Formula, Symmetry, Case, Method, Remark, a_iso(⁹¹Zr) [MHz]
HfZrO4, Pc, "C on O's site next to Ga on Hf's site, polar orthorhombic phase, Hf and Zr in alternate (001) planes, charge 0, spin 1/2, on the O site with 2 Hf and 1 Zr at a mean 2.11 Å, about C1 symmetry, nucleus: Zr with 7 O at 2.08 to 2.24 Å, 3.1 Å from the atom with the most spin", DD-PBE0 on HSE06 geometries, this charge is never the stable one; the isotropic part is numerically unsure by about 3 MHz; the isotropic part lacks core polarization, -14.3
baddeleyite (ZrO2), -, "Co on the Zr site (Co_{Zr}), charge -2, spin 3/2, about C1 symmetry, nucleus: Zr with 7 O at 1.97 to 2.34 Å, 3.85 Å from the atom with the most spin", PBEsol on HSE06 geometries, hardly checked against measurements for such a metal; the isotropic part is numerically unsure by about 3 MHz; the isotropic part lacks core polarization, -3.53